Computed values

According to r2SCAN+rVV10, Cl2FK (space group R3m, No. 160) has a V/N of 27.3 Å^3/atom. At the r2SCAN+rVV10 level, monoclinic sodium hexachlorozirconate(IV) shows a V/N of 24.4 Å^3/atom. According to r2SCAN+D4, TaOCl2 (space group C2/m) has a V/N of 20.4 Å^3/atom. According to r2SCAN meta-GGA, Ag4I4PbS (space group P3m1, No. 156) has a V/N of 33.2 Å^3/atom. At the r2SCAN meta-GGA level, InLiSn4 (space group P4/mmm, No. 123) shows a V/N of 26.3 Å^3/atom. According to r2SCAN meta-GGA, PtW (space group P4/mmm, No. 123) has a V/N of 15.3 Å^3/atom. At the r2SCAN meta-GGA level, BO3Rh (space group P6_3/m, No. 176) shows a V/N of 10.3 Å^3/atom. At the r2SCAN meta-GGA level, La4Pd12Sb (space group Im-3m, No. 229) shows a V/N of 19.4 Å^3/atom. At the DFT (PBEsol) level, calcium pernitride (space group I4/mmm, No. 139) shows a V/N of 12.4 Å^3/atom. At the r2SCAN+rVV10 level, CaGe2Pt (space group Cmcm, No. 63) shows a V/N of 19.5 Å^3/atom. According to r2SCAN meta-GGA, ScGeH (space group Cmcm) has a V/N of 13.2 Å^3/atom. At the r2SCAN meta-GGA level, Ca2(O2)F2 (space group P-3m1) shows a V/N of 13.6 Å^3/atom.